Calculated properties

Q: What does harmonic transition-state theory on r2SCAN+rVV10//rev-vdW-DF2 give for the reaction Mo(PF3)6* → Mo(PF3)5* + PF3* on Si-terminated tetragonal MoSi2(112) precovered with 2.4 H per nm² (1.65 nm² cell) (remark: the same calculation in rev-vdW-DF2 missed its lab check on clean surfaces' barriers; may be too fast, as any rise to the separated fragments isn't counted)?
A: The log10(k$_f$/s⁻¹) at 200 °C is -1.4, the log10(k$_f$/s⁻¹) at 300 °C is 1.2, the log10(k$_f$/s⁻¹) at 400 °C is 3.0 and the log10 of the reactive sticking probability at 300 °C, assuming no blocking by the layer is -11.2.

Q: What does harmonic transition-state theory on RPBE//rev-vdW-DF2 give for the splitting of surface-bound HCOOH into surface-bound CHOH and one oxygen adatom on iridium (111) precovered with methylcyclopentadienyl at an areal density of 1.9 nm⁻² (1.61 nm² of surface per periodic cell) (remark: the reactant is unbound in this method, so this means little)?
A: The log10(k$_f$/s⁻¹) at 200 °C is 2.1, the log10(k$_f$/s⁻¹) at 300 °C is 3.8 and the log10(k$_f$/s⁻¹) at 400 °C is 5.0.